{"formula": "thermal ALD of ScSi on Sc/Si-terminated ScSi(010) (axes c < a < b) from Sc(acac)3, then SiH4", "case": "doses: 10 Pa for 2 s then 100 Pa for 10 s, with 5 s purges, acac: acetylacetonate", "xc": "a mean-field microkinetic model on RPBE//rev-vdW-DF2 (worse than guessing on published processes)", "remark": "this model missed its lab check; the model has no silicide that is richer in Si; the precursor already loosens a ligand as it lands; the model has no sink for the precursor's carbon, so any that stays limits growth; no growth of ScSi, with solid SiC favoured; that may be false, as this functional puts deposition too far uphill", "net Sc growth per cycle (100 °C) [atoms/nm²]": 0.00, "net Sc growth per cycle (200 °C) [atoms/nm²]": 0.00, "net Sc growth per cycle (400 °C) [atoms/nm²]": 0.00}